Computed values

Task: estimate the hybrid DFT (HSE06) result for CoNiCu$_{4}$ in Cm (remark: doubtful: it includes the strain energy of another functional's geometry).
Answer: heat of formation 0.06 eV per atom

Task: estimate the DFT (PBEsol) result for In$_{2}$SbAsS$_{6}$Se$_{2}$ in P1.
Answer: heat of formation -0.20 eV per atom

Q: What does r2SCAN+D3(BJ) give for NbSn$_{2}$S$_{6}$ in C2/m?
A: The heat of formation is -0.76 eV per atom.

Q: What does SevenNet-l3i5 (machine-learned potential) give for Ru3PtGa4 in R-3m?
A: The heat of formation is -0.39 eV per atom.

Q: What does hybrid DFT (HSE06) give for AgGaSTe in Cc?
A: The heat of formation is -0.49 eV per atom.

Q: What does mBEEF give for Mg8RuRh3Ir2Au2 in Pm (remark: doubtful: it includes the strain energy of another functional's geometry)?
A: The heat of formation is -0.47 eV per atom.

Task: estimate the PET-MAD-S 1.6 (machine-learned potential) result for ScSn$_{3}$ in P6$_{3}$/mmc.
Answer: heat of formation -0.21 eV per atom

Task: estimate the MACE-MPA-0 (machine-learned potential) result for RuNi4Al5 in P4/m.
Answer: heat of formation -0.67 eV per atom

Q: What does MS-PBEl give for InSb2Te4 in R-3m (remark: doubtful: it includes the strain energy of another functional's geometry)?
A: The heat of formation is -0.15 eV per atom.

Q: What does optPBE-vdW give for RhPt$_{8}$Pd$_{2}$ in C2/m (remark: doubtful: it includes the strain energy of another functional's geometry)?
A: The heat of formation is 0.00 eV per atom.

Task: estimate the DFT (PBEsol) result for K$_{3}$Ag$_{3}$As$_{2}$ in R$\bar{3}$m.
Answer: heat of formation -0.33 eV per atom

Q: What does PET-OMAD-S (machine-learned potential) give for Al2In2NPAs2 in Pmm2?
A: The heat of formation is -0.26 eV per atom.

Q: What does hybrid DFT (HSE06) give for Sc2SeS in R3m (remark: doubtful: it includes the strain energy of another functional's geometry)?
A: The heat of formation is -1.94 eV per atom.

Task: estimate the AM05 result for LaAuO in P4/nmm (remark: doubtful: it includes the strain energy of another functional's geometry).
Answer: heat of formation -2.14 eV per atom

Task: estimate the DFT (r2SCAN) result for SiO$_{2}$ in P6$_{3}$22.
Answer: heat of formation -3.05 eV per atom
In the lab, SiO2 (cristobalite) shows a formation enthalpy of -909.5 kJ/mol (298 K, marked uncertain).

Task: estimate the DFT (PBEsol) result for Co$_{5}$PdHfGe$_{4}$ in Amm2.
Answer: heat of formation -0.39 eV per atom